{"formula": "PtTeBr2", "sg": "P2_1/m, No. 11", "xc": "r²SCAN+rVV10", "theoretical band gap [eV]": 1.18}
{"formula": "ZrTiCu2Si4", "sg": "P4mm", "xc": "HSE03", "density of states within about 0.2 eV of the Fermi level [states/eV per atom]": 0.382}
{"formula": "Mg2Cd3S5", "sg": "R-3m, No. 166", "case": "on the lattice of Mg2Pb3S5", "xc": "hybrid DFT (HSE06)", "theoretical band gap [eV]": 1.58}
{"formula": "Y3BiO", "sg": "Pm-3m, No. 221", "xc": "DFT (r2SCAN)", "density of states within about 0.4 eV of the Fermi level [states/eV per atom]": 0.954, "highest zone-centre vibration of the computed cell [cm⁻¹]": 336.1}
{"formula": "NbPt", "sg": "P4/mmm, No. 123", "case": "on the lattice of NbRh", "xc": "DFT (r2SCAN)", "density of states within about 0.2 eV of the Fermi level [states/eV per atom]": 0.696, "mean Fermi velocity [10⁵ m/s]": 5.997}
{"formula": "LaAg2Al2", "sg": "I4/mmm, No. 139", "case": "+0.75% biaxial strain in the (110) plane", "xc": "DFT (LDA)", "density of states within about 0.2 eV of the Fermi level [states/eV per atom]": 0.653, "energy relative to the unstrained cell [meV/atom]": 0.811, "mean in-plane stress, positive in tension [GPa]": 0.848}
{"formula": "Ti2Nb2VFe", "sg": "C2/m, No. 12", "xc": "DFT-PBEsol", "longitudinal speed of sound in a polycrystal [km/s]": 5.990, "transverse speed of sound in a polycrystal [km/s]": 2.874, "elastic Debye temperature [K]": 384.8}
{"formula": "BaSrLa2Ag8", "sg": "Immm, No. 71", "xc": "DFT (r2SCAN)", "lowest optical phonon at the zone centre (negative if imaginary) [cm⁻¹]": 28.06}
{"formula": "BeHg3S4", "sg": "I-42m, No. 121", "xc": "r²SCAN+D3(BJ)-ATM", "electron effective mass [m_e]": 0.11}
{"formula": "TiMnRhPb", "sg": "F-43m", "xc": "DFT (LDA)", "bulk modulus [GPa]": 202}
{"formula": "Pb5SnS6", "sg": "P-3m1", "xc": "hybrid DFT (HSE06)", "theoretical smallest direct gap [eV]": 0.625}
{"formula": "Pb2Zn2BiSbF2", "sg": "P4mm, No. 99", "xc": "hybrid DFT (HSE06)", "remark": "without LO-TO splitting", "highest zone-center phonon [cm-1]": 211}
{"formula": "BaSrLu2Se6", "sg": "Cm, No. 8", "xc": "hybrid DFT (HSE06)", "theoretical smallest direct gap [eV]": 2.975}
{"formula": "BaCaCuGa", "sg": "R3m, No. 160", "xc": "hybrid DFT (HSE06)", "density of states within about 0.2 eV of the Fermi level [states/eV per atom]": 0.586, "mean Fermi velocity [10⁵ m/s]": 3.756}
{"formula": "CdHgSeTe", "sg": "Pm", "xc": "MACE-MPA-0 (machine-learned potential)", "bulk modulus [GPa]": 36}
{"formula": "ScInS2", "sg": "P6_3/mmc, No. 194", "case": "-4.5% biaxial strain in the (0001) plane, other dimensions held", "xc": "hybrid DFT (HSE06)", "remark": "without LO-TO splitting", "highest zone-center phonon [cm-1]": 414}